amorphous Nb70Ge30 by r²SCAN (remark: a learned potential made the glass; not converged) → thermoelectric power at 300 K 0.7 μV/K
amorphous Mo44B26Zn18Al12 by r²SCAN (remark: a learned potential made the glass; not converged) → thermoelectric power at 300 K -1.1 μV/K